First-principles data

With AM05, we obtain for Cu substituting for Pd in LiPd2Sn [Fm-3m] (1 in 16) (remark: doubtful: it includes the strain energy of another functional's geometry) a substitutional energy of 1.03 eV.

With PET-MAD-S 1.6 (machine-learned potential), we obtain for η-Hf$_3$N$_2$(11$\bar{2}$0) (11.3 Å thick) a surface energy σ of 2.57 J m⁻².

With DFT (PBEsol), we obtain for orthorhombic Ti₃MoCN [Imm2] a volume of 12.5 Å3/atom.

With DFT (PBE), we obtain for YSc$_2$In$_2$N$_5$(100) [C2/m] (4.7 Å thick) (remark: doubtful: it includes the strain energy of another functional's geometry) a surface energy σ of 2.11 J m⁻².

Calculations on a neutral P interstitial in Ga5AlP3Sb3 [P3m1] (36-atom cell, from the pure elements) with DFT (PBEsol) (remark: doubtful: it includes the strain energy of another functional's geometry) yield a formation enthalpy of 1.31 eV.

With rev-vdW-DF2, we obtain for SnPt$_2$Se$_6$ [P$\bar{3}$m1] a D(E) averaged from about 0.4 eV below to about 0.4 eV above E$_F$ of 0.222 states/eV per atom.

With r2SCAN meta-GGA, we obtain for a neutral C-on-N antisite (site 3 of 3) in Ta$_3$CN$_2$ [Pmm2] (24-atom cell, chemical potentials of the pure elements) a formation enthalpy of 2.37 eV.

Calculations on ordered Mg$_{0.8}$Cd$_{0.2}$S(100) [I$\bar{4}$m2] (6.0 Å thick) with HSE03 yield a calculated bandgap energy of 3.42 eV.

Calculations on a sheet of HfZrS4 [C2/m] (1 layer) with PBE0@PBE yield a calculated minimum direct band gap of 2.775 eV.

Calculations on BaSnGe$_2$(001) [Cmcm] (10.4 Å thick) with WC yield a calculated bandgap energy of 0.00 eV.

With PW91, we obtain for a neutral Si vacancy (site 4 of 5) in ordered Ge$_{0.5}$Si$_{2.5}$N$_4$ [Pm] (28 atoms/cell) a total spin magnetic moment of the cell of 3.944 μ_B and a largest atomic spin magnetic moment of 0.835 μ_B.

Calculations on a two-dimensional (2D) nanosheet of PtS$_2$ [P$\bar{3}$m1] (1L) with DFT (PBEsol) yield a VBM depth below vacuum of 6.49 eV.

Calculations on L12 Ag$_3$Au(111) [Pm$\bar{3}$m] (4.8 Å thick) with PW91 (remark: doubtful: it includes the strain energy of another functional's geometry) yield a surface energy σ of 0.72 J m⁻².

With DFT (PBE), we obtain for BaCaZr$_2$O$_6$ [Fm$\bar{3}$m] a mean electronic dielectric constant ε$_∞$ of 4.759, a n$_∞$ (orientational average) of 2.182 and a birefringence n$_∥$ − n$_⊥$ relative to the optic axis of 0.000.

With LAK, we obtain for an O dopant on a N site in TaWN$_2$ [P$\bar{6}$m2] (doped with 5.56% oxygen) a D(E) averaged from about 0.4 eV below to about 0.4 eV above E$_F$ of 0.366 states/eV per atom.

Calculations on a neutral Mg vacancy in MgZnSi2O6 [R3] (40-atom cell) with DFT (PBEsol) yield an avg. 1NN radial relaxation around the defect (+ outward, − inward) of 0.065 Å and a max. displacement of host atoms of 0.236 Å.

With DFT (PBEsol), we obtain for Mg2SSe [R-3m] an electron band mass of 0.31 m₀.

With r2SCAN meta-GGA, we obtain for a vanadium dopant on a Ti site (site 1 of 2) in HfZrTi$_2$O$_8$ [Cmm2] (doped with 25% vanadium) a total spin magnetic moment of the cell of 1 μ_B and a largest atomic spin magnetic moment of 0.810 μ_B.

With DFT (PBEsol), we obtain for TiSiC$_2$(11$\bar{2}$0) [P6$_3$mc] (4.8 Å thick) a CBM depth below vacuum of 4.32 eV.

Calculations on ordered ZnSe$_{0.75}$S$_{0.25}$ [P$\bar{4}$3m] with HSE06 hybrid DFT yield a calculated bandgap energy of 2.66 eV.

With r2SCAN meta-GGA, we obtain for a neutral F interstitial in HInO2 [Pmn21] (32-atom cell) a total spin magnetic moment of the cell of 1 μ_B and a largest atomic spin magnetic moment of 0.309 μ_B.

With DFT (PBEsol), we obtain for Os$_2$CrFeSb$_6$As$_2$ [Cm] a net magnetization of 0.16 μB per atom.

Calculations on the (100) surface of Co2NiSi6 [Immm] (3.8 Å film) with DFT (PBE) yield a D(E) averaged from about 0.2 eV below to about 0.2 eV above E$_F$ of 0.543 states/eV per atom.

With DFT (PBE), we obtain for a (0001)-oriented film of Lu$_2$O$_3$ (with a thickness of about 12 Å) a VBM depth below vacuum of 6.62 eV.